Calculated properties

- *HCOOH → *COOH + *H on CO*-precovered Ru(10-15), 8.9 CO* nm⁻², supercell area of 1.35 nm²: RPBE//rev-vdW-DF2 (remark: the layer rearranges into a higher form than its reference, and a lower one may exist; the barrier may be too high, as the path starts above the reactants' lowest state; the search may have missed a lower arrangement of the layer) Ea of the reverse step, with the products adsorbed apart as the reference 0.72 eV
- splitting of adsorbed SiH4 into adsorbed SiH3 and one hydrogen adatom on Si-terminated Mo3Si(110) with silicon predeposited at an areal density of 17.7 atoms/nm², supercell area of 1.35 nm²: rev-vdW-DF2 (remark: this method missed its lab check on clean surfaces' barriers; the surface itself rearranges; the layer rearranges into a lower form than its reference; the saddle has no imaginary mode on a rigid slab; the search may have missed a lower arrangement of the layer) Ea of the reverse step, with the products adsorbed apart as the reference 1.29 eV
- conversion of one adsorbed N2H4 to 2 adsorbed NH2 species on the molybdenum (321) surface precovered by CH2CHCH2 at an areal density of 2.7 per nm², supercell area of 1.11 nm²: optB88-vdW//rev-vdW-DF2 (remark: the same calculation in rev-vdW-DF2 missed its lab check on clean surfaces' barriers) Ea of the reverse step, with the products adsorbed apart as the reference 3.38 eV, ETS(covered) − ETS(clean), both relative to the gas phase 0.50 eV
- SiH3CH3_ad → CH3_ad + SiH3_ad on I-precovered NbSi2(10-12) (Si-term., 5.2 I_ad/nm²), supercell area of 1.53 nm²: optB88-vdW//rev-vdW-DF2 (remark: the same calculation in rev-vdW-DF2 missed its lab check on clean surfaces' barriers; the layer rearranges into a higher form than its reference, and a lower one may exist; an adsorbed state may be short-lived; the surface itself rearranges; a lower path, on which other bonds change too, may exist) Ea of the reverse step, with the products adsorbed apart as the reference 2.76 eV